Calculated properties

Compound, Case, Functional, Remark, O K-edge XAS onset shift vs. the same atom in the defect-free structure [eV], O K-edge XAS spectral centroid relative to that of the same atom in the absence of the defect [eV]
amorphous InGaZnO4 (a-InGaZnO4), "O atom (neighbours Zn at 1.94 Å (which has 4 O), Zn at 2.04 Å (4 O), In at 2.16 Å (5 O), In at 2.17 Å (6 O); 3.98 Å from the defect) at an O vacancy (charge 0; the missing O was bonded to 1 In, 1 Ga and 1 Zn; nearest metals Zn at 1.6 Å, Ga at 1.9 Å, In at 1.9 Å, Ga at 2.6 Å and Ga at 3.0 Å)", r2SCAN with half a core hole, such values missed their lab check; a learned potential made the glass, 0.04, 0.08